Formula & Functional & Remark & Valence band offset Ev(film) − Ev(substrate) [eV] & Conduction band offset Ec(film) − Ec(substrate) [eV] \\
\hline
I4/mmm Nd2O2Te(101) on Cmcm CaSO4(001), fit 3 & r2SCAN+rVV10 with HSE06 band edges & 4f levels left out & 4.65 & -1.39 \\